HSE gives ordered Mg₀.₁₂₅Cd₀.₃₇₅Zn₀.₅O (Pm) a theoretical widest gap near the Fermi level of 1.935 eV and a theoretical gap between filled and empty levels of 1.935 eV. HSE gives the neutral point defect V(C) (site 2 of 3) in C6 Si5 Sn1 (P4̄m2) (vs. pure elements, 48 atoms/cell) (remark: doubtful: it includes the strain energy of another functional's geometry) a formation energy of 4.7 eV.